Computed values

Formula & Symmetry & System & lab value & Theory & Remark & Result \\
\hline
yttrium scandium nitride (Y2Sc3N5) & R-3m & -1.5% biaxial strain in the (0001) plane & - & PET-OMat-S (machine-learned potential) & - & V/N 12.5 A^3/atom \\
Sn2HfRuO6 & C2/m & - & - & TPSS & - & DOS near EF (about ±0.2 eV) 0.340 states/eV per atom; spin polarization around the Fermi energy -79.75 %; highest spin moment of any atom 1.283 Bohr magnetons \\
InGaPAs & Pm & - & - & GGA-PBE & doubtful: it includes the strain energy of another functional's geometry & formation energy per atom -0.28 eV per atom \\
wurtzite GaN & P63mc & - & electronic permittivity = 5.35 (hexagonal, 298 K), refractive index = 2.33 & r²SCAN & - & lowest zone-center optical phonon frequency (negative if imaginary) 142.4 cm-1; ⟨ε∞⟩ 5.424; static refractive index n(0) averaged over directions 2.329; ne − no 0.034 \\